DFT results

- Ga3Al2B3P8 (#16), gallium-site tin (Sn_Ga) (site 2 of 2), site fraction 1/6: DFT-PBEsol substitutional energy 1.7 eV
- LaRh2B2N (I4/mmm), Cl substituting for N, 1 in 5: SevenNet-l3i5 (machine-learned potential) substitutional energy 1.1 eV
- half-Heusler TiNiSb, nickel-site cobalt (Co_Ni), site fraction 1/8: hybrid DFT (HSE06) (remark: doubtful: it includes the strain energy of another functional's geometry) substitutional energy 0.0 eV
- NaBeSb (P63/mmc), Ge substituting for Sb, 1 in 8: LAK (remark: doubtful: it includes the strain energy of another functional's geometry) substitutional energy 1.4 eV
- Sr4Zn (#139), zinc-site copper (Cu_Zn), site fraction 1/5: DFT (r2SCAN) substitutional energy 0.6 eV
- cubic perovskite BaNbO3 (#221), niobium-site cadmium (Cd_Nb), site fraction 1/8: AM05 (remark: doubtful: it includes the strain energy of another functional's geometry) substitutional energy 3.4 eV
- Ca2Mg3Y (P4/mmm), Zn substituting for Mg (14-fold site), 1 in 12: DFT-PBEsol substitutional energy -0.3 eV
- MoP (P3m1), Fe substituting for Mo, 1 in 18: DFT-PBEsol substitutional energy 1.1 eV
- Ga3PAsSb (#31), gallium-site lead (Pb_Ga) (next to 1 As, 2 P and 1 Sb), site fraction 1/12: DFT (LDA) (remark: doubtful: it includes the strain energy of another functional's geometry) substitutional energy 1.5 eV
- Heusler FeCo2Ge, iron-site rhenium (Re_Fe), site fraction 1/8: PET-OMat-S (machine-learned potential) substitutional energy 1.8 eV
- Hf5Ti2C7 (P-1), Ta substituting for Hf (site 3 of 3), 1 in 10: r2SCAN+D3(BJ) substitutional energy 0.3 eV
- WSi5C6 (#3), carbon-site phosphorus (P_C) (next to 3 Si and 1 W), site fraction 1/12: DFT (r2SCAN) substitutional energy 0.9 eV
- PtNi7Ge5Si3 (#6), nickel-site copper (Cu_Ni) (site 2 of 7), site fraction 1/14: DFT-PBEsol substitutional energy 1.1 eV
- Cu2CdGeS3Te (#8), sulfur-site phosphorus (P_S) (site 1 of 2), site fraction 1/12: vdW-DF2 (remark: doubtful: it includes the strain energy of another functional's geometry) substitutional energy 1.1 eV
- BaYB12 (#123), boron-site gallium (Ga_B) (site 1 of 3), site fraction 1/24: r2SCAN+rVV10 (remark: doubtful: it includes the strain energy of another functional's geometry) substitutional energy 2.6 eV
- Mg4Au3Ga (#123), gallium-site tin (Sn_Ga), site fraction 1/4: r2SCAN+SOC (remark: doubtful: it includes the strain energy of another functional's geometry) substitutional energy 0.3 eV
- gallium monosulfide (#166), gallium-site scandium (Sc_Ga), site fraction 1/14: HSE06+D3(BJ) (remark: doubtful: it includes the strain energy of another functional's geometry) substitutional energy -1.4 eV
- In2Ga5Sb7 (#119), gallium-site zinc (Zn_Ga) (site 1 of 3), site fraction 1/10: DFT (LDA) (remark: doubtful: it includes the strain energy of another functional's geometry) substitutional energy 0.7 eV
- Pt2Cu3 (#12), platinum-site zinc (Zn_Pt), site fraction 1/12: r2SCAN+rVV10 (remark: doubtful: it includes the strain energy of another functional's geometry) substitutional energy -0.6 eV
- AuCuAl (#40), gold-site palladium (Pd_Au), site fraction 1/12: r2SCAN+SOC (remark: doubtful: it includes the strain energy of another functional's geometry) substitutional energy -0.7 eV
- α-stannous sulfide (#62), tin-site iridium (Ir_Sn), site fraction 1/16: MACE-MPA-0 (machine-learned potential) substitutional energy 1.9 eV
- wurtzstannite copper zinc tin sulphide, tin-site tantalum (Ta_Sn), site fraction 1/4: GAM (remark: doubtful: it includes the strain energy of another functional's geometry) substitutional energy 0.4 eV
- Zr2Ta2MoC5 (#44), carbon-site boron (B_C) (site 2 of 5), site fraction 1/15: hybrid DFT (HSE06) substitutional energy -0.1 eV
- Pb2GeBr6 (P-31m), Sn substituting for Pb, 1 in 6: DFT (LDA) (remark: doubtful: it includes the strain energy of another functional's geometry) substitutional energy 0.4 eV
- distrontium stannate (#138), oxygen-site selenium (Se_O) (site 1 of 3), site fraction 1/16: DFT (r2SCAN) substitutional energy 5.2 eV
- In7GaP6Sb2 (#8), indium-site mercury (Hg_In) (site 4 of 5), site fraction 1/14: r2SCAN+D3(BJ) substitutional energy 1.4 eV
- Sc2Ni5Cu5 (#47), scandium-site hafnium (Hf_Sc) (next to 10 Cu and 8 Ni), site fraction 1/4: DFT-PBEsol substitutional energy 0.3 eV
- wurtzite-stannite Cu2HgSiS4, silicon-site molybdenum (Mo_Si), site fraction 1/4: hybrid DFT (HSE06) (remark: doubtful: it includes the strain energy of another functional's geometry) substitutional energy 1.5 eV
- 9R-BaRuO3 (R-3m), Sn substituting for Ru (site 2 of 2), 1 in 6: PET-MAD-S 1.6 (machine-learned potential) substitutional energy -1.3 eV
- K2Sc2Bi2Se (#139), selenium-site antimony (Sb_Se), site fraction 1/5: hybrid DFT (HSE06) (remark: doubtful: it includes the strain energy of another functional's geometry) substitutional energy 2.9 eV
- Ga7Te10 (#155), tellurium-site aluminum (Al_Te) (site 1 of 5), site fraction 1/20: AM05 (remark: doubtful: it includes the strain energy of another functional's geometry) substitutional energy 2.2 eV
- MgLi3 (#221), lithium-site mercury (Hg_Li), site fraction 1/24: hybrid DFT (HSE06) (remark: doubtful) substitutional energy -1.0 eV